Computed values

* Ta3NbW4 in P4/mmm: PET-OMAD-S (machine-learned potential) elastic constant C44 60.19 GPa, Poisson's ratio (Hill average) 0.379, longitudinal speed of sound in a polycrystal 4.232 km/s, transverse speed of sound in a polycrystal 1.865 km/s, elastic Debye temperature 246.1 K
* AlWTaTi in Pmmm: HSE06 density of states within about 0.2 eV of the Fermi level 0.613 states/eV per atom, mean Fermi velocity 3.635 10⁵ m/s
* AgRbBr₂ in P4/nmm: PBEsol (remark: without LO-TO splitting) top optical phonon 170 cm-1
* BiSnIn₅Sb₂Te in P1: BEEF-vdW bulk modulus 29 GPa